First-principles data

With PET-OMat-S+D3(BJ) (machine-learned potential), we obtain for HfZrSnSe6 (P312) (-0.5% biaxial strain in the (0001) plane) an E_strain of 0.473 meV/atom and an average in-plane stress (tensile positive) of -0.616 GPa.
Calculations on As1 B2 N1 (#160) with rVV10 yield an average DOS within approximately ±0.2 eV of the Fermi level of 0.062 states/eV per atom.
Calculations on Ag1 Mg1 Pd2 (#123) with DFT-LDA yield a formation energy of -0.4 eV/atom.
With DFT (PBEsol), we obtain for Ba1 Cu2 Hf1 S4 (#23) (uniaxially strained by -2.4% along [100]) (remark: without LO-TO splitting) a highest phonon wavenumber at q = 0 (without LO–TO splitting) of 377 cm-1.
With r2SCAN meta-GGA, we obtain for Ca3 S4 Sr1 (#123) a formation energy of -2.4 eV/atom.
Calculations on As1 Ge2 P3 Zn2 (#5) with r2SCAN meta-GGA yield a formation energy of -0.3 eV/atom.
With r2SCAN+rVV10, we obtain for CdTa2O6 (cadmium metatantalate) (#44) a volume of 13 Å³ per atom.
With PBEsol+SOC, we obtain for LaAlF6 (Fm-3m) a calculated minimum direct band gap of 6.511 eV.
With r2SCAN meta-GGA, we obtain for Mg5ZnS2Te4 (P3m1) (+2.4% biaxial strain in the (0001) plane, other dimensions held) an E_strain of 10.19 meV/atom and an average in-plane stress (tensile positive) of 2.227 GPa.
With r2SCAN meta-GGA, we obtain for Cs2 Se4 Tl1 V1 (#121) (uniaxial strain ∥ [110]: -2.25%, transverse dimensions constant) (remark: without LO-TO splitting) a highest phonon wavenumber at q = 0 (without LO–TO splitting) of 381 cm-1.
Calculations on Al2 Ga1 Zr1 (#123) (cell parameters taken from ZrZn2Ga) with r2SCAN meta-GGA yield a room-temperature resistivity of 12 micro-ohm cm.
With rVV10, we obtain for Zr4S3SeTe4 (P3m1) a lowest Γ-point phonon frequency excluding acoustic modes (imaginary reported as negative) of 12.66 cm-1.
With PET-MAD-S 1.6 (machine-learned potential), we obtain for Al1 F6 Li1 Rb2 (#164) (-2% equibiaxial strain in (11-20)) a lowest Γ-point phonon frequency excluding acoustic modes (imaginary reported as negative) of 63.24 cm-1.
With PBEsol+DMFT, we obtain for Co8 Ge1 Sn1 (#12) a maximum dynamically screened moment of a d shell in the paramagnetic state of 0.664 Bohr magnetons, a largest instantaneous d-shell magnetic moment of 1.567 Bohr magnetons and a mass enhancement factor of 2.123.
Calculations on ZnInGe3 (Cm) with r2SCAN meta-GGA (remark: without LO-TO splitting) yield a highest phonon wavenumber at q = 0 (without LO–TO splitting) of 234 cm-1.
Calculations on Ba1 N2 Sn1 (#122) with PBEsol+D3(BJ) yield a hole effective mass mh* harmonically averaged over directions of 1.148 mₑ.